| compound | space group | system | method | result |
|---|---|---|---|---|
| B5In3N8 | C2 | - | HSE06@PBE | calculated energy gap 3.24 eV |
| In2HfZrSi2 | P-3m1 | on the lattice of Mg2HfZrSi2 | GGA-PBE | mean nearest-neighbour distance 2.719 angstrom; average In-site bond length (3 nearest neighbors) 2.607 angstrom |